orthorhombic TiSi2 (titanium disilicide) (Cmcm), Rh diffusion by exchange with a vacancy, Si-site substitution plus Si vacancy, a < c < b cell convention; PBEsol on r²SCAN geometries (remark: the same calculation in r2SCAN missed its lab check); Ea for diffusion at constant cv: 1.34 eV
reaction MoO2(acac)2* → MoO2(acac)* + acac* on Mo(110) precovered with 4.6 H per nm², 1.75 nm² cell, acac: acetylacetonate; optB88-vdW//rev-vdW-DF2 (remark: the same calculation in rev-vdW-DF2 missed its lab check on clean surfaces' barriers; an adsorbed state may be short-lived; the barrier may be too high, as the path starts above the reactants' lowest state; only an estimate, as no saddle converged; further bonds break past the saddle); ETS − EIS, with the adsorbed reactant as initial state: 1.06 eV